Computed values

ordered Ge₁.₇₅Si₀.₂₅C (P3m1, trigonal) by SCAN+rVV10 → cell volume per atom 15 A^3/atom